We ran HSE06 on r²SCAN geometries on an In atom (bonded to 5 O; 3.94 Å from the defect) at an O vacancy holding two H (charge 0; as two H on metals; the missing O was bonded to 3 Zn; nearest metals Zn at 1.6 Å, Zn at 2.1 Å, Zn at 2.3 Å, Zn at 3.1 Å and In at 3.7 Å) in amorphous InGaZnO4 (cooled at 270 K/ps) (remark: such values missed their lab check, which had only other elements; a learned potential made the glass) and found that its quadrupole coupling constant C_Q of ¹¹⁵In is 299 MHz.